1. chalcopyrite SnCdP2: r²SCAN lattice thermal conductivity in its best direction at 300 K by the Boltzmann equation in r2SCAN 17.71 W/(m K), mean lattice thermal conductivity with one isotope of each element at 300 K by the Boltzmann equation in r2SCAN 17.98 W/(m K), share of the heat-carrying phonons' scattering that is by four-phonon collisions at 300 K by the Boltzmann equation in r2SCAN 16.1 %, free path beyond which half of the heat is carried at 300 K by the Boltzmann equation in r2SCAN 334.2 nm, lattice thermal conductivity along a at 300 K by the Boltzmann equation in r2SCAN 16.98 W/(m K), lattice thermal conductivity along b at 300 K by the Boltzmann equation in r2SCAN 16.98 W/(m K) [experiment: thermal conductivity = 14 W/(m K) (chalcopyrite, 300 K)]
2. Bi2GeTe4 [R-3m]: AMSET without the carriers' screening of phonons (r2SCAN's bands fitted to HSE06's, with spin-orbit coupling) share of polar phonons in the pure crystal's scattering of electrons at 600 K 94 %, ratio of the best axis's peak power factor with electrons at 600 K by AMSET to the worst axis's at that doping 2.3, peak power factor with electrons at 600 K by AMSET along the best axis 23.3 μW/(cm K²), conductivity with 10¹⁹ electrons per cm³ at 600 K by AMSET 221 S/cm, mobility with 10¹⁹ electrons per cm³ at 600 K by AMSET 102 cm²/(V s)
3. Mo8Ta [I4/mmm]: r²SCAN volume 15.9 Å³ per atom
4. spinel Cr2CdS4: r²SCAN density 4.21 g/cm³, energy above competing phases -38 meV/atom, cohesive energy 3.85 eV/atom [experiment: density = 4.26 g/cm³ (spinel, X-ray)]
5. Mg5Zn6 [Cmmm]: r2SCAN, for the best-conducting or the mean polarisation energy of the lowest plasmon for the best-conducting or the mean polarisation 11.76 eV
6. Ti5Cs2O11 [C2/m]: r2SCANh electronic permittivity 3.87, lowest optical vibration at Γ 26 cm⁻¹, highest vibration at Γ, with the longitudinal shift 993 cm⁻¹
7. ThAuAl2 [Cmcm]: r²SCAN net moment 0.00 μB per atom
8. Nb4CaO8 [Cm]: r²SCAN energy of formation -2.88 eV per atom
9. Mn2GeS4 [Pnma]: r²SCAN net moment 0.00 μB per atom
10. KNb3O8 [Cmcm]: r²SCAN theoretical least direct gap 3.24 eV
11. BiGeSbO6 [P312]: G₀W₀@r2SCAN (with r2SCAN's spin-orbit coupling added) theoretical least direct gap by G0W0 with spin-orbit coupling 4.13 eV, theoretical excess of the least direct gap over the band gap by G0W0 with spin-orbit coupling 0.34 eV
12. Sc8C2N3 [C2/m], (311) surface: PBEsol work function 2.78 eV
13. Ba3BiBO3 [P63/mmc], (10-13) surface: r2SCAN+rVV10 (remark: may be polar) surface energy 0.81 J/m²
14. Ga3CuP2Se2 [P-4m2], temperature: 600, bands: hse06, carriers: holes, doping: 19: strained cells' levels (r2SCAN, without spin-orbit coupling) holes' deformation potential 1.8 eV
15. Ru3Si [Fm-3m], (210) slab: r²SCAN (remark: perhaps lowered by a distortion) surface energy 1.96 J/m²
16. D8m V5Si3, (100) slab: r²SCAN work function 3.56 eV